With r²SCAN, we obtain for vacancy-mediated migration of Li in Os-Al compound OsAl in Pm-3m (Al-site substitutional–vacancy pair, vacancy also on the Al site) a Bader charge on Li at the saddle point of 0.81 e, a m_Li at the TS of 0 Bohr magnetons, a saddle-point relaxation volume of 0.7 Å^3, a shortest Li–Al separation in the transition-state geometry of 2.32 Å and a shortest Li–Os separation in the transition-state geometry of 2.53 Å. With r²SCAN, we obtain for Hf on Ga's site next to Li on Ga's site in β-Ga2O3 in C2/m (charge -1, on the Ga site with 6 O at 1.94 to 2.07 Å, atom: Li with 6 O at 1.96 to 2.36 Å, part of the defect) a ground-state q_Bader(Li) of 0.87 e. Calculations on vacancy-mediated migration of Li in Ni3Si (nickel silicide) in Pm-3m (Ni-site substitutional–vacancy pair, vacancy also on the Ni site) with r²SCAN yield a Bader charge on Li at the saddle point of 0.82 e, a m_Li at the TS of 0 Bohr magnetons, a saddle-point relaxation volume of -0.8 Å^3, a shortest Li–Ni separation in the transition-state geometry of 2.37 Å and a shortest Li–Si separation in the transition-state geometry of 2.54 Å.